{"formula": "bare noncrystalline HfO2", "case": "reaction MoF6 → MoF5* + F*, 1.19 nm² cell", "xc": "r2SCAN+rVV10", "remark": "not checked against measurements; one patch of a glass that a learned potential made", "reaction energy (from the separated reactants to the adsorbed products, with the surface annealed) [eV]": -3.57}